Computed values

DFT (r2SCAN) gives a (010)-oriented Rb2Se5 surface in C2/m (12.7-Å-thick slab) a γ_surf of 0.27 J m⁻².
DFT (LDA) predicts that the (001) surface of rock-salt GaTe in Fm-3m (8.7 Å film) (remark: doubtful: it includes the strain energy of another functional's geometry) has a γ_surf of 0.47 J m⁻².
DFT (PBEsol) predicts that a (11-20)-oriented Ga2Ag2Mg2Ba surface in R-3m (11.3-Å-thick slab) has a γ_surf of 0.84 J m⁻².
DFT (PBEsol) gives a (110)-oriented Al2Ru3Ti surface in P4/mmm (8.5-Å-thick slab) a γ_surf of 2.61 J m⁻².